DFT results

[DFT (PBEsol)] tetragonal TaNbRu₂ (space group #123): formation energy = -0.25 eV/atom
[DFT (PBE)] ZnSn₅O₆, 2D sheet (remark: doubtful): ionization energy = 4.73 eV
[PBE+SOC] cubic Li₂MgHg (space group #225): density of states within about 0.2 eV of the Fermi level = 0.338 states/eV per atom, mean Fermi velocity = 9.538 10⁵ m/s
[PBE+D3(BJ)] trigonal InGa₃Te₄ (space group #156): formation energy = -0.29 eV/atom
[DFT (PBE)] tetragonal CsCeO₂ (space group #123), +2% strain along [001], no Poisson relaxation: theoretical band gap = 0.00 eV
[DFT (PBE)] tetragonal YLuAl₂O₆ (space group #121): theoretical band gap = 3.83 eV
[MACE-MPA-0 (machine-learned potential)] Co3Ni2Si10 (space group C2/m): formation energy = -0.46 eV/atom
[HSE06@PBE] rhombohedral Li₄NCl (space group #166): theoretical band gap = 2.86 eV
[DFT (PBEsol)] NaCoCl3 (space group Cmcm), +1.6% biaxial strain in the (001) plane: largest spin moment on one atom = 2.468 μB
[r2SCAN meta-GGA] cubic HGaO₂ (space group #198): density = 5.680 g/cm³, mean distance to the nearest neighbour = 1.368 Å, lattice constant a = 4.934 Å, shortest distance from Ga to another atom = 1.986 Å; vs expt.: HGaO2 (phase not stated): density = 5.23 g/cm³ (orthorhombic)
[PBE+D3(BJ)] CdGa2Se4 (space group I-4), on the lattice of CdGa2S4: theoretical smallest direct gap = 1.572 eV; vs expt.: unstrained CdGa2Se4 (I-4): smallest direct gap = 2.43 eV (optical absorption)
[r2SCAN meta-GGA] Hg3As2 (space group Pn-3m) (remark: doubtful: it includes the strain energy of another functional's geometry): formation energy = 0.35 eV/atom